Computed values

| Crystal | Space group | Theory | Remark | Result |
|---|---|---|---|---|
| Mg2InAsN4 | Pmn21 | HSE06 | - | computed Eg^dir 3.04 eV |
| Sc4C3 | I-43d | DD-r2SCANH | - | computed band gap Eg 0.85 eV |
| ZrVO4 | P2/c | Boltzmann equation in r2SCAN | without scattering by spins | κL anisotropy (max/min) at 300 K from the r²SCAN phonon BTE 1.71; minimum over directions of the lattice thermal conductivity κl at 300 K from r2SCAN Boltzmann transport 6.31 W/(m K); orientation-averaged phonon thermal conductivity at 300 K from r²SCAN Boltzmann transport calculations 8.77 W/(m K) |
| Ag2CdSiTe4 | I-4 | r²SCAN | - | V/N 31.6 A^3/atom |
| LiNiNbO4 | P4_322 | Boltzmann equation in r2SCAN+U | without scattering by spins | κ_lat anisotropy ratio (max/min) at 300 K from BTE calculations using r2SCAN with a Hubbard U correction 1.05; lattice thermal conductivity along the least conductive direction at 300 K (BTE, r2SCAN+U) 4.84 W/(m K); average lattice thermal conductivity at 300 K (r2SCAN+U) 4.90 W/(m K) |
| CaLaGe2 | Amm2 | r²SCAN | - | ratio of the second-largest to the largest principal plasma energy 0.59; α_sol (flat surface) 55 %; daylight transmittance at a film thickness of 10 nm 30 %; −ε1/ε2 at 633 nm 0.00; 633 nm reflectivity 41 %; ΔR between polarizations at 633 nm 12 points |
| Cu2ScO4 | C2/c | r2SCAN+U | - | V/N 9.9 A^3/atom |
| ordered Mg0.5Cd0.5Se0.5S0.5 | P3m1 | G0W0 with spin-orbit coupling | - | computed band gap Eg 2.80 eV |